First-principles data

The Cu interstitial (Cu_i) in RhBO3 (R-3c) was studied in the study of a defect (r2SCAN, against HSE06's band edges), where its defect formation energy (DFE) with E_F at the center of the band gap, under defect-favoring growth conditions equals 4.77 eV and its copper interstitial defect formation energy relative to the pure element, with the Fermi level at midgap equals 4.64 eV.
A Hg substitutional on Al (Hg_Al) in GaAl7N8 (Cm) was studied in the study of a defect (r2SCAN, against HSE06's band edges), where its defect formation energy (DFE) with E_F at the center of the band gap, under defect-favoring growth conditions equals 4.61 eV.
Within the study of a defect (r2SCAN, against HSE06's band edges, with one trapped carrier's self-interaction removed), the Si interstitial (Si_i) in Bi7Ta3O18 (P1) is found to have a defect formation energy (DFE) with E_F at the center of the band gap, under defect-favoring growth conditions of 1.70 eV and an interstitial formation energy at mid-gap (elemental reference) of -3.56 eV.
Within the study of a defect (r2SCAN, against HSE06's band edges), the Cu interstitial (Cu_i) in rock salt barium oxide is found to have a defect formation energy (DFE) with E_F at the center of the band gap, under defect-favoring growth conditions of 2.47 eV and an interstitial formation energy at mid-gap (elemental reference) of 2.47 eV.
Within the study of a defect (r2SCAN, against HSE06's band edges), a Sc substitutional on Ti (Sc_Ti) in Pb3ZrTi2O9 (Pmm2) is found to have a defect formation energy (DFE) with E_F at the center of the band gap, under defect-favoring growth conditions of -0.25 eV.
The As interstitial (As_i) in Cd5TeSe4 (P3m1) was studied in the study of a defect (r2SCAN+rVV10, against HSE06's band edges), where its defect formation energy (DFE) with E_F at the center of the band gap, under defect-favoring growth conditions equals 2.13 eV and its interstitial formation energy at mid-gap (elemental reference) equals 2.13 eV.
Within the study of a defect (r2SCAN, against HSE06's band edges), a Li substitutional on Zn (Li_Zn) in Zn4SeS3 (R3m) is found to have a defect formation energy (DFE) with E_F at the center of the band gap, under defect-favoring growth conditions of -0.26 eV.
A Si substitutional on Te (Si_Te) in Mg3ZnTe4 (P-43m) was studied in the study of a defect (r2SCAN+rVV10, against HSE06's band edges), where its defect formation energy (DFE) with E_F at the center of the band gap, under defect-favoring growth conditions equals 3.04 eV.
Within the study of a defect (r2SCAN, against HSE06's band edges), Ni on Si's site in diamond cubic Si (Fd-3m) is found to have a defect formation energy (DFE) with E_F at the center of the band gap, under defect-favoring growth conditions of 2.65 eV.
B on C's site in C3S2 (Cmce) was studied in the study of a defect (r2SCAN+rVV10, against HSE06's band edges), where its defect formation energy (DFE) with E_F at the center of the band gap, under defect-favoring growth conditions equals 1.15 eV.
The F interstitial (F_i) in YAl2N3 (Cmc21) was studied in the study of a defect (r2SCAN, against HSE06's band edges), where its defect formation energy (DFE) with E_F at the center of the band gap, under defect-favoring growth conditions equals 3.40 eV and its fluorine interstitial defect formation energy relative to the pure element, with the Fermi level at midgap equals -1.62 eV.
Within the study of a defect (r2SCAN, against HSE06's band edges, with one trapped carrier's self-interaction removed), interstitial Ag in Bi2Si2O7 (C2/m) is found to have a defect formation energy (DFE) with E_F at the center of the band gap, under defect-favoring growth conditions of 1.75 eV and a silver interstitial defect formation energy relative to the pure element, with the Fermi level at midgap of 1.75 eV.
A vanadium substitutional on In in CuAu-ordered InGaP2 was studied in the study of a defect (r2SCAN, against HSE06's band edges), where its defect formation energy (DFE) with E_F at the center of the band gap, under defect-favoring growth conditions equals 1.35 eV.
Pd on Ga's site in Ag2Ga2Se3S (C2) was studied in the study of a defect (r2SCAN, against HSE06's band edges), where its defect formation energy (DFE) with E_F at the center of the band gap, under defect-favoring growth conditions equals 1.57 eV.
Within the study of a defect (r2SCAN, against HSE06's band edges), a Fe substitutional on Ge (Fe_Ge) in Be2GeSiN4 (I-4) is found to have a defect formation energy (DFE) with E_F at the center of the band gap, under defect-favoring growth conditions of 2.10 eV.
A Cu substitutional on Zn (Cu_Zn) in ZnAlPS (R3m) was studied in the study of a defect (r2SCAN, against HSE06's band edges, with one trapped carrier's self-interaction removed), where its defect formation energy (DFE) with E_F at the center of the band gap, under defect-favoring growth conditions equals 0.39 eV.
A Ni substitutional on Si (Ni_Si) in 4H-silicon carbide was studied in the study of a defect (r2SCAN, against HSE06's band edges), where its defect formation energy (DFE) with E_F at the center of the band gap, under defect-favoring growth conditions equals 4.02 eV and its formation energy of the defect on its preferred site (Fermi level at midgap, most favourable chemical potentials) equals 4.02 eV.
Fe on Y's site in YWN3 (C2/c) was studied in the study of a defect (r2SCAN, against HSE06's band edges), where its defect formation energy (DFE) with E_F at the center of the band gap, under defect-favoring growth conditions equals 2.96 eV.
Within the study of a defect (r2SCAN+rVV10, against HSE06's band edges), the F interstitial (F_i) in CdSnAsP (I212121) is found to have a defect formation energy (DFE) with E_F at the center of the band gap, under defect-favoring growth conditions of 1.01 eV and an interstitial formation energy at mid-gap (elemental reference) of -2.59 eV.
Within the study of a defect (r2SCAN, against HSE06's band edges), the Ca interstitial (Ca_i) in ferroelectric orthorhombic zirconium dioxide is found to have a defect formation energy (DFE) with E_F at the center of the band gap, under defect-favoring growth conditions of 3.67 eV and an interstitial formation energy at mid-gap (elemental reference) of 2.07 eV.
The Mg interstitial (Mg_i) in In3AlAs4 (P-43m) was studied in the study of a defect (r2SCAN+rVV10, against HSE06's band edges), where its defect formation energy (DFE) with E_F at the center of the band gap, under defect-favoring growth conditions equals 0.82 eV and its interstitial formation energy at mid-gap (elemental reference) equals 0.00 eV.
Interstitial O in SnWO4 (Pnna) was studied in the study of a defect (r2SCAN, against HSE06's band edges), where its defect formation energy (DFE) with E_F at the center of the band gap, under defect-favoring growth conditions equals 2.34 eV and its interstitial formation energy at mid-gap (elemental reference) equals -0.46 eV.
Within the study of a defect (r2SCAN, against HSE06's band edges), a Cr substitutional on Sn (Cr_Sn) in Cd2SnSiP4 (I-4) is found to have a defect formation energy (DFE) with E_F at the center of the band gap, under defect-favoring growth conditions of 1.35 eV and a formation energy of the defect on its preferred site (Fermi level at midgap, most favourable chemical potentials) of 1.35 eV.
Within the study of a defect (r2SCAN, against HSE06's band edges), the H interstitial (H_i) in LaNb7O12 (P21/c) is found to have a defect formation energy (DFE) with E_F at the center of the band gap, under defect-favoring growth conditions of 0.10 eV.